We ran optB88-vdW on the neutral lanthanum vacancy (VLa) in orthorhombic LaN4Sc3 (Cmmm, orthorhombic) (32-atom cell, chemical potentials of the pure elements) (remark: doubtful: it includes the strain energy of another functional's geometry) and found that its defect formation energy is 6.22 eV.
When the (010) monoclinic Al2GaInP4 surface (Cm, monoclinic) (9.9 Å thick film) is calculated with HSE06@PBE, the calculated band gap is 1.80 eV.
When the (11-20) rhombohedral S2TlY surface (R-3m, rhombohedral) (5.9 Å thick film) is calculated with HSE06@PBE, the electron affinity is 2.85 eV.
We ran PBEsol+D3(BJ) on the (10-11) hexagonal lanthanum oxysulfide surface (9.3 Å thick film) and found that its ionization potential is 4.84 eV.